Calculated properties

With HSE06 hybrid DFT, we obtain for an aluminum–aluminum defect pair (Al(Ge)–Al(Ge)) in alpha-quartz GeO2 (space group P3_121, trigonal) (charge -1, spin 1/2, about C1 symmetry, nucleus: Ge with 4 O at 1.70 to 1.75 Å, 4.35 Å from the atom with the most spin) (remark: the isotropic part lacks core polarization) an isotropic ⁷³Ge hyperfine constant of 0.57 MHz and a uniaxial part (A∥ − A_iso)/2 of the Ge-73 hyperfine tensor of -0.04 MHz.